crystal  space group  theory  result
orthorhombic Ca2Ir3Ga5  Ibam  r2SCAN  unscreened intraband plasma energy 2.50 eV; smallest eigenvalue of the unscreened plasma frequency tensor 2.30 eV; lowest-energy plasmon 14.72 eV; solar absorptance αs (opaque) 49 %; visible light transmission (VLT) through a 10 nm film 29 %; bandwidth of hyperbolic dispersion 0.00 eV
BaRh2GeP  I4mm  r2SCAN  unscreened intraband plasma energy 3.59 eV; smallest eigenvalue of the unscreened plasma frequency tensor 2.63 eV; lowest-energy plasmon 15.67 eV; solar absorptance αs (opaque) 53 %; visible light transmission (VLT) through a 10 nm film 32 %; bandwidth of hyperbolic dispersion 0.00 eV
orthorhombic LiEu3O4  Pnma  r2SCAN  unscreened intraband plasma energy 0.47 eV; smallest eigenvalue of the unscreened plasma frequency tensor 0.33 eV; lowest-energy plasmon 13.22 eV; solar absorptance αs (opaque) 86 %; visible light transmission (VLT) through a 10 nm film 83 %; bandwidth of hyperbolic dispersion 0.00 eV
orthorhombic ZrTa2N4  Cmcm  r2SCAN  unscreened intraband plasma energy 3.45 eV; smallest eigenvalue of the unscreened plasma frequency tensor 2.55 eV; lowest-energy plasmon 15.90 eV; solar absorptance αs (opaque) 57 %; visible light transmission (VLT) through a 10 nm film 56 %; bandwidth of hyperbolic dispersion 0.00 eV
CaLaPd  P21/c  r2SCAN  unscreened intraband plasma energy 2.45 eV; smallest eigenvalue of the unscreened plasma frequency tensor 2.27 eV; lowest-energy plasmon 9.89 eV; −ε′/ε″ (633 nm) 0.45; solar absorptance αs (opaque) 44 %; visible light transmission (VLT) through a 10 nm film 39 %
orthorhombic YMgPt2Ga4  Amm2  r2SCAN  unscreened intraband plasma energy 4.92 eV; smallest eigenvalue of the unscreened plasma frequency tensor 4.41 eV; lowest-energy plasmon 14.67 eV; −ε′/ε″ (633 nm) 0.02; solar absorptance αs (opaque) 39 %; visible light transmission (VLT) through a 10 nm film 24 %
hexagonal ScZrCSe  P-6m2  r2SCAN  unscreened intraband plasma energy 3.22 eV; smallest eigenvalue of the unscreened plasma frequency tensor 1.17 eV; lowest-energy plasmon 19.31 eV; solar absorptance αs (opaque) 59 %; visible light transmission (VLT) through a 10 nm film 35 %; bandwidth of hyperbolic dispersion 0.26 eV
Ba2Zn3Al4Si  P-4m2  r2SCAN  unscreened intraband plasma energy 3.70 eV; smallest eigenvalue of the unscreened plasma frequency tensor 2.47 eV; lowest-energy plasmon 11.71 eV; solar absorptance αs (opaque) 40 %; visible light transmission (VLT) through a 10 nm film 20 %; bandwidth of hyperbolic dispersion 0.00 eV
hexagonal Zr4BiAsP2  P-6m2  r2SCAN  unscreened intraband plasma energy 2.39 eV; smallest eigenvalue of the unscreened plasma frequency tensor 1.76 eV; lowest-energy plasmon 18.32 eV; solar absorptance αs (opaque) 46 %; visible light transmission (VLT) through a 10 nm film 24 %; bandwidth of hyperbolic dispersion 0.00 eV
tetragonal MnNi9Zn2  P4/mmm  r2SCAN  unscreened intraband plasma energy 5.12 eV; smallest eigenvalue of the unscreened plasma frequency tensor 4.93 eV; lowest-energy plasmon 11.27 eV; −ε′/ε″ (633 nm) 0.52; solar absorptance αs (opaque) 33 %; visible light transmission (VLT) through a 10 nm film 22 %
rhombohedral Ni2Cu6Au  R-3m  r2SCAN  unscreened intraband plasma energy 5.73 eV; smallest eigenvalue of the unscreened plasma frequency tensor 5.16 eV; −ε′/ε″ (633 nm) 0.48; solar absorptance αs (opaque) 31 %; visible light transmission (VLT) through a 10 nm film 22 %; bandwidth of hyperbolic dispersion 0.00 eV
orthorhombic La2Ag3Al5  Ibam  r2SCAN  unscreened intraband plasma energy 3.76 eV; smallest eigenvalue of the unscreened plasma frequency tensor 3.42 eV; lowest-energy plasmon 12.56 eV; solar absorptance αs (opaque) 42 %; visible light transmission (VLT) through a 10 nm film 25 %; bandwidth of hyperbolic dispersion 0.00 eV
orthorhombic ZrSeCl  Pmmn  r2SCAN+rVV10  unscreened intraband plasma energy 3.89 eV; smallest eigenvalue of the unscreened plasma frequency tensor 0.86 eV; lowest-energy plasmon 2.17 eV; spectral width of the transmission window above the plasmon 0.14 eV; solar absorptance αs (opaque) 59 %; visible light transmission (VLT) through a 10 nm film 78 %
cubic Ba2ZrIrO6  Fm-3m  r2SCAN  unscreened intraband plasma energy 1.97 eV; lowest-energy plasmon 0.93 eV; spectral width of the transmission window above the plasmon 1.70 eV; solar absorptance αs (opaque) 81 %; visible light transmission (VLT) through a 10 nm film 92 %; mean imaginary part of the interband dielectric function from 800 to 2500 nm 0.16
tetragonal Sr3Hg2  P4/mbm  r2SCAN  unscreened intraband plasma energy 2.96 eV; smallest eigenvalue of the unscreened plasma frequency tensor 2.67 eV; lowest-energy plasmon 3.99 eV; spectral width of the transmission window above the plasmon 0.00 eV; −ε′/ε″ (633 nm) 1.2; solar absorptance αs (opaque) 29 %
tetragonal Hf2Pt2Au  P4/mbm  r2SCAN  unscreened intraband plasma energy 4.46 eV; smallest eigenvalue of the unscreened plasma frequency tensor 3.72 eV; lowest-energy plasmon 13.59 eV; solar absorptance αs (opaque) 43 %; visible light transmission (VLT) through a 10 nm film 34 %; bandwidth of hyperbolic dispersion 0.00 eV
LaNi2Si  P63/mmc  r2SCAN  unscreened intraband plasma energy 4.73 eV; smallest eigenvalue of the unscreened plasma frequency tensor 2.77 eV; lowest-energy plasmon 12.79 eV; −ε′/ε″ (633 nm) 0.25; solar absorptance αs (opaque) 42 %; visible light transmission (VLT) through a 10 nm film 34 %
Sc2AuSi3  Fmmm  r2SCAN  unscreened intraband plasma energy 2.83 eV; smallest eigenvalue of the unscreened plasma frequency tensor 2.65 eV; lowest-energy plasmon 16.39 eV; solar absorptance αs (opaque) 47 %; visible light transmission (VLT) through a 10 nm film 21 %; bandwidth of hyperbolic dispersion 0.00 eV
orthorhombic Mg5Rh2  Ibam  r2SCAN  unscreened intraband plasma energy 4.97 eV; smallest eigenvalue of the unscreened plasma frequency tensor 4.65 eV; lowest-energy plasmon 12.11 eV; −ε′/ε″ (633 nm) 0.73; solar absorptance αs (opaque) 31 %; visible light transmission (VLT) through a 10 nm film 30 %
cubic BaYRh4  F-43m  r2SCAN  unscreened intraband plasma energy 4.27 eV; lowest-energy plasmon 8.82 eV; −ε′/ε″ (633 nm) 0.63; solar absorptance αs (opaque) 36 %; visible light transmission (VLT) through a 10 nm film 29 %; mean imaginary part of the interband dielectric function from 800 to 2500 nm 50
hexagonal La2Ni7Al12  P-6  r2SCAN  unscreened intraband plasma energy 3.00 eV; smallest eigenvalue of the unscreened plasma frequency tensor 1.84 eV; lowest-energy plasmon 15.27 eV; solar absorptance αs (opaque) 42 %; visible light transmission (VLT) through a 10 nm film 23 %; bandwidth of hyperbolic dispersion 0.00 eV
TaNb2  Cmmm  r2SCAN  unscreened intraband plasma energy 7.88 eV; smallest eigenvalue of the unscreened plasma frequency tensor 7.43 eV; lowest-energy plasmon 11.15 eV; −ε′/ε″ (633 nm) 0.20; solar absorptance αs (opaque) 31 %; visible light transmission (VLT) through a 10 nm film 29 %
tetragonal Ti2Ta2Pt  I4/mmm  r2SCAN  unscreened intraband plasma energy 5.10 eV; smallest eigenvalue of the unscreened plasma frequency tensor 3.45 eV; lowest-energy plasmon 13.52 eV; −ε′/ε″ (633 nm) 0.47; solar absorptance αs (opaque) 35 %; visible light transmission (VLT) through a 10 nm film 22 %
tetragonal SrHg2In2  I4/mmm  r2SCAN  unscreened intraband plasma energy 5.83 eV; smallest eigenvalue of the unscreened plasma frequency tensor 5.20 eV; lowest-energy plasmon 9.42 eV; −ε′/ε″ (633 nm) 0.31; solar absorptance αs (opaque) 35 %; visible light transmission (VLT) through a 10 nm film 22 %